Simulation summary

formula & space group & case & theory & remark & result \\
\hline
wolfram (W) & Im-3m & B atoms randomly occupying interstitial sites, concentration of 6.0 per 100 host sites, no thermal vibrations, isotropic average & r²SCAN + Kubo-Greenwood on PBEsol geometries & not checked against measurements; spin-orbit coupling, which is left out, would probably raise it & residual resistivity 39.0 μΩ cm; residual resistivity per defect concentration 6.5 μΩ cm per % of sites \\
clean β-Ga2O3(010) & - & reaction Ga(CH3COO)* + CH3COOH(g) → Ga(CH3COO)2* + H* (on O) at a top Ga atom (originally bonded to 3 O), A = 1.37 nm² per surface cell & rev-vdW-DF2//r²SCAN+rVV10 & not checked against measurements; a state may be metastable; the surface is metastable, as it has a lower form & reaction energy of the ligand's uptake -2.70 eV \\
Pca2_1 Hf0.5Zr0.5O2 (011) slab in vacuum (8 cation layers) & - & P ∥ c, alternating Hf/Zr planes, 2 H2O(ads) per face and 1 H⁺ moved (P+ face → P− face) per 37 Å² & r²SCAN+rVV10 & not checked against measurements & mean bond length in cation layer 7 (counted from the polarization's positive face) 2.135 Å; mean bond length in cation layer 8 (counted from the polarization's positive face) 2.113 Å \\
the reaction CO* → C* + O* on Al/Ni-terminated NiAl(110) precovered with 4.3 CO per nm² & - & 0.94 nm² cell & optB88-vdW//rev-vdW-DF2 & the same calculation in rev-vdW-DF2 missed its lab check on clean surfaces' barriers & activation barrier from the adsorbed reactant 1.63 eV; reverse activation barrier from the separately adsorbed products 2.12 eV; energy of the transition state relative to the gas-phase reactant 0.42 eV; energy of the transition state less that on the clean surface, both relative to the gas 0.12 eV \\
gaseous SbCl3(OH2) & - & name: aquatrichloroantimony & ωB97M-V//ωB97X-D3(BJ) & - & Sb 5p share of the extra electron's orbital in the fragmented anion 76 %; Cl 3p share of the extra electron's orbital in the fragmented anion 21 %; root-mean-square radius of the extra electron's orbital in the fragmented anion 1.9 Å \\
a-SiC:H with 42 at.% H (modeled as Si40C44H60) & - & reaction Si-C + NH3 → Si-NH2 + H-C of one molecule with one Si-C bond, at one 1.91 Å bond picked for a low transition state and for a low product, with the attacked Si bonded to 1 H and 3 C, and the leaving C to 1 H and 3 Si at angles of 101°, 103° and 131° to the bond & r²SCAN on r²SCAN+rVV10 geometries & barely checked against measurements; the glass is a bond-switching model; probably about 0.2 eV too low, to judge by coupled cluster on molecules & transition-state energy (relative to the free gas and the empty glass) 1.27 eV; activation barrier (from the molecule's lowest state beside the bond) 0.97 eV \\
wet chemical oxidation of the Ge-Si bond in SiGe (cluster model Ge(OH)2F-SiH3) by HO2⁻ in water & - & extra explicit H2O: 3, etchant: 1 mol/L, reaction type: multistep oxidation & PBE0-D3(BJ)/SMD//B3LYP-D4 & this method missed its lab check; no saddle was found, so a constrained structure stands in for it & Gibbs energy of the first transition state relative to the separated reactants (Ge-O forms, 25 °C) 17.5 kJ/mol \\
single Ag atom on free-standing graphene with a divacancy co-doped by N and O alternating over its 4 rim sites & - & - & rev-vdW-DF2 on r²SCAN+rVV10 geometries & the same calculation in r2SCAN+rVV10 missed its lab check & binding energy (at its deepest site, against the free atom, positive if bound) 1.03 eV; energy relative to the free atom (at the transition state for passing through) 0.22 eV; energy relative to an adatom on the pristine sheet (at its deepest site) -0.86 eV; energy relative to an adatom on the pristine sheet (at the transition state for passing through) 0.38 eV \\
the gas-phase dissociative electron attachment e⁻ + RuI(CO)4 → Ru(CO)4 + I⁻ & - & - & PBE0-D3(BJ)//ωB97X-D3(BJ) & not checked against measurements & thermochemical threshold energy at 0 K -0.97 eV \\
the gas-phase ion-pair formation e⁻ + dmbd → CH3CCH2⁺ + CH3CCH2⁻ + e⁻ & - & parent molecule: 2,3-dimethyl-1,3-butadiene & ωB97M-V//ωB97X-D3(BJ) & not checked against measurements & thermochemical threshold energy at 0 K 11.31 eV \\
ruthenium monosilicide (RuSi) & Pm-3m & randomly distributed Ru_Si substitutional defects, Si-site fraction 6%, overall site fraction 2.8/100 & r²SCAN on PBEsol geometries & - & rough share of the projected density of states at the Fermi level (on Si) 12 %; rough share of the projected density of states at the Fermi level (on Ru) 88 % \\
Ti2Cd & I4/mmm & r2SCAN-relaxed structure & r²SCAN + SOC + Boltzmann transport with a constant mean free path & the same calculation in r2SCAN missed its lab check; a component's sign depends on the scattering that is assumed & ordinary weak-field Hall coefficient at 295 K (negative if electron-like) (field along a) 8.03 ×10⁻¹⁰ m³/C; ordinary weak-field Hall coefficient at 295 K (negative if electron-like) (field along c) -6.90 ×10⁻¹⁰ m³/C; ordinary weak-field Hall coefficient at 295 K (negative if electron-like) (averaged over directions) 3.05 ×10⁻¹⁰ m³/C \\